First-principles data

PdIn (P6/mmm, No. 191)
functional: r2SCAN+rVV10
bulk modulus: 117 GPa

hcp Co (20-21)
functional: r²SCAN
surface energy: 2.53 J/m2
expt.: Co (β (HCP), P63/mmc): mean surface energy 2.1 J/m²

AcVO4 (Pnma, No. 62)
functional: HSE
calculated least direct gap: 5.40 eV

Ag2MgSiS4 (Pmn21, No. 31)
functional: r²SCAN
volume: 21.6 Å³/atom

ZnAl2SnAs4 (I-4, No. 82)
functional: QSGW with the vertex
band gap by QSGW with the vertex: 1.73 eV
least direct gap by QSGW with the vertex: 1.73 eV

Li2TiO2 (P21/m, No. 11)
functional: r²SCAN
calculated least direct gap: 0.39 eV

Y4AsSe3 (P4/mmm, No. 123)
functional: r²SCAN
shear modulus: 45 GPa
Young's modulus: 114 GPa

LaGaN2 (Pna21)
functional: r²SCAN
volume: 15.7 Å³/atom